Computed values

clean W(100), one impact of a neutral 25 eV He atom, 0 K slab, normal-incidence trajectory whose line lies 1.45 Å from one W at the top and 1.35 Å from another W 1.5 Å under the top by r2SCAN molecular dynamics (remark: one trajectory, not a mean) => greatest depth of the He (below the host's highest atom, negative above it) 5.95 Å, closest approach of the projectile to any W atom 1.07 Å